Computed values

Task: estimate the r2SCAN result for tetragonal Zn3AuSr2Ge4 in P-4m2.
Answer: shear modulus μ 31.0 GPa, elastic modulus 80.8 GPa, transverse contraction ratio 0.30, ρ 6.96 g/cm3, incompressibility K 67.7 GPa and universal anisotropy index (5G_V/GR + KV/KR − 6) 0.06

Q: What does r2SCAN give for rhombohedral Sn3CoAg2Se8 in R-3m?
A: The volume is 24.4 Å³ per atom.

Task: estimate the r2SCAN+rVV10 result for CrNb2S6 in C2/m.
Answer: enthalpy of formation -1.08 eV atom⁻¹

Task: estimate the r2SCAN result for cubic GaAgPdMg in F-43m.
Answer: lightness in the CIE L*a*b* color space 83, redness (a*) 28, b* value 32 and CIELAB chroma C* 43

Q: What does r2SCAN+rVV10 give for orthorhombic tristrontium diantimonide (Sr3Sb2) in Pnma?
A: The computed SOC-corrected minimum direct gap is 1.12 eV.

Task: estimate the r2SCAN result for rhombohedral InZn8Y3 in R3m.
Answer: lightness in the CIE L*a*b* color space 87, redness (a*) -1, b* value 7 and CIELAB chroma C* 7

Q: What does r2SCAN give for orthorhombic RuY2La in Pnma?
A: The ρλ figure of merit along the worst transport axis is 36.0 ×10⁻¹⁶ Ω m² and the transport spin polarization Pt is 4 %.

Task: estimate the r2SCAN+rVV10 result for Sr2CuO2Br2 in I4/mmm.
Answer: bandgap pressure coefficient αP 9.1 meV/GPa, computed volume deformation potential of the band gap aV -0.28 eV, computed derivative of the smallest direct gap with respect to ln V 0.60 eV, logarithmic volume derivative of the magnetic moment 0.02 and incompressibility K 30.4 GPa

Task: estimate the r2SCAN+rVV10 result for monoclinic PdBa2P2 in C2/m.
Answer: Fermi-level density of states 0.50 per eV per atom

Q: What does r2SCAN give for cubic Ti3ON3 in I-43m (remark: metallic, and in good metals electrons carry most of the heat)?
A: The B/G is 1.40, the longitudinal acoustic velocity is 8.74 km/s, the shear wave velocity is 5.29 km/s, the vm is 5.85 km/s, the characteristic Debye temperature Θ is 791 K and the minimal lattice thermal conductivity (k_min) is 2.2 W/mK.

Task: estimate the r2SCAN result for tetragonal Ga4Au3AgY2 in P-4m2.
Answer: enthalpy of formation -0.61 eV atom⁻¹

Task: estimate the r2SCAN+rVV10 result for monoclinic AuK3I in P2_1/m.
Answer: ρλ figure of merit along the worst transport axis 300 ×10⁻¹⁶ Ω m²

Task: estimate the r2SCAN+U shifted to the HSE06 gap result for Li4Fe2WTeO12 in P1.
Answer: n∞ 2.68, electronic contribution to the dielectric constant 7.16, refractive index at a wavelength of 589 nm 3.45, zero-frequency electronic birefringence Δn(0) 0.581, Δn at 589 nm 1.477 and photon energy hν at the 1 per micron onset of direct absorption 1.60 eV

Task: estimate the r2SCAN result for orthorhombic AlTa3N in Cmcm.
Answer: ⟨V_Bader⟩(Ta) 16.2 Å3, ⟨V_Bader⟩(Al) 13.5 Å3 and ⟨V_Bader⟩(N) 9.9 Å3

Task: estimate the r2SCAN result for tetragonal AuPtMg2 in P4/mmm.
Answer: N_5d(EF) of Pt in states/(eV·Pt atom) 0.19 and N_5d(EF) of Au in states/(eV·Au atom) 0.041

Q: What does r2SCAN+rVV10 give for beta-trilead bis(orthophosphate) in R-3m?
A: The stiffness matrix element C11 is 105 GPa, the stiffness matrix element C12 is 96.3 GPa, the stiffness matrix element C13 is 49.9 GPa, the stiffness matrix element C33 is 150 GPa, the stiffness matrix element C44 is 27.3 GPa and the stiffness matrix element C14 is 5.7 GPa.

Q: What does r2SCAN give for Ta2NbMo5 in I4/mmm?
A: The absorption cross section per unit volume of a small sphere in water from 400 to 700 nm is 11 μm²/μm³ and the absorption cross section per unit volume of a small sphere in water from 700 to 1350 nm is 3.9 μm²/μm³.

Task: estimate the r2SCAN result for monoclinic Al3CuMg in P2_1/m.
Answer: ⟨V_Bader⟩(Mg) 6.8 Å3, ⟨V_Bader⟩(Cu) 23.4 Å3 and ⟨V_Bader⟩(Al) 16.6 Å3

Task: estimate the HSE06 result for trigonal CdBrCl in P3m1.
Answer: computed Eg 4.20 eV

Task: estimate the r2SCAN result for trigonal InMg2Ca6 in P-3m1.
Answer: principal EFG component Vzz at the Mg site -0.02 ×10²¹ V/m², principal EFG component Vzz at the In site 3.23 ×10²¹ V/m², (Vxx − Vyy)/Vzz at the In site 0.00, abs(CQ) for In 60.4 MHz and position of the highest-frequency peak in the indium NQR spectrum 10.1 MHz

Q: What does r2SCAN+U+rVV10 give for monoclinic FeMnRb2Br6 in C2/m?
A: The conduction-band effective mass at 7° from the normal to the (001) plane is 0.78 m₀, the effective mass of electrons along the crystallographic b axis is 0.80 m₀ and the electron effective mass at 7° from the a axis is 0.93 m₀.

Task: estimate the r2SCAN+rVV10 result for tetragonal Pb2IBrF2 in P4mm.
Answer: average net Bader charge per Pb atom 1.41 e, average net Bader charge per I atom -0.55 e, average net Bader charge per Br atom -0.65 e and average net Bader charge per F atom -0.81 e

Q: What does r2SCAN give for orthorhombic Al2ZnY2 in Immm?
A: The lightness in the CIE L*a*b* color space is 77, the redness (a*) is 3, the b* value is 7 and the CIELAB chroma C* is 8.

Task: estimate the r2SCAN result for Mg2Ir5SnSi2 in P4/mbm.
Answer: principal EFG component Vzz at the Si site -2.87 ×10²¹ V/m² and (Vxx − Vyy)/Vzz at the Si site 0.40

Q: What does r2SCAN give for ZrRuZn11 in C2/m?
A: The ħω_p is 3.75 eV, the root-mean-square Fermi velocity is 4.62 ×10⁵ m/s, the product of resistivity and mean free path is 17.1 ×10⁻¹⁶ Ω m², the minimum plasma frequency is 3.38 eV, the ωp,max is 4.31 eV and the figure of merit ρλ along the optimal transport axis is 13.1 ×10⁻¹⁶ Ω m².

Q: What does r2SCAN give for tetragonal Fe2Sr2OS2F2 in I4/mmm?
A: The B/G is 1.83, the longitudinal acoustic velocity is 5.47 km/s, the shear wave velocity is 3.08 km/s, the vm is 3.42 km/s, the characteristic Debye temperature Θ is 403 K and the minimal lattice thermal conductivity (k_min) is 1.0 W/mK.

Task: estimate the r2SCAN+rVV10 result for Tl5At2Cl3 in C2/m.
Answer: principal EFG component Vzz at the At site 4.61 ×10²¹ V/m² and (Vxx − Vyy)/Vzz at the At site 0.52

Q: What does r2SCAN give for tetragonal Ni2TbSi2 in I4/mmm?
A: The N_5d(EF) of Tb in states/(eV·Tb atom) is 0.66, the N_3d(EF) of Ni in states/(eV·Ni atom) is 0.73 and the N_3p(EF) of Si in states/(eV·Si atom) is 0.32.

Q: What does HSE06 give for monoclinic CsICl4 in C2/c?
A: The computed Eg is 3.48 eV.

Q: What does r2SCAN give for Zr11Co4Zn9 in Cmmm?
A: The NN Zr–Co separation is 2.51 Å, the first-neighbor distance r(Zn–Zn) is 2.69 Å, the NN Co–Zn separation is 2.70 Å and the NN Zr–Zn separation is 2.84 Å.

Task: estimate the r2SCAN result for monoclinic Au2Mg in C2/m.
Answer: absorption cross section per unit volume of a small sphere in water from 400 to 700 nm 21 μm²/μm³ and absorption cross section per unit volume of a small sphere in water from 700 to 1350 nm 2.3 μm²/μm³

Q: What does r2SCAN give for orthorhombic Rh3LaBP in Cmcm?
A: The Fermi-level density of states is 0.32 per eV per atom.